Formula & Symmetry & Case & Method & Result \\
\hline
LiRuF6 & R-3 & at 300 K & r²SCAN & a-axis lattice thermal conductivity 1.7 W/mK; κ$_L$ along b 1.7 W/mK; κ$_{lat}$ (c axis) 1.9 W/mK \\
Ba$_2$La$_2$Mn$_4$O$_{11}$ & Cmmm, #65 & at 300 kelvin & r²SCAN+U & lattice contribution to the thermal conductivity 4.1 W/mK; lattice contribution to thermal conductivity in the isotopically pure limit 4.1 W/mK; phonon thermal conductivity for a grain size of 100 nm 3.0 W/mK; lattice heat diffusivity 1.6 mm²/s; C$_V$ 2.64 MJ/(m³ K); heat-capacity-weighted anharmonic linewidth-to-frequency ratio in percent 2.5 \\